RPBE gives the asymmetric 52.2° Σ75 (3 $\bar{4}$ 0)/(2 $\bar{1}$1 10) grain boundary of CsCl-type RuAl with interstitial oxygen (ML-potential energy ranking 16 of 127 (1 = lowest energy), solute loading 0.75 atoms per nm²) (remark: not checked against measurements) a segregation energy with the solute's ground-state site in bulk RuAl taken as zero (negative when bound) of -1.05 eV.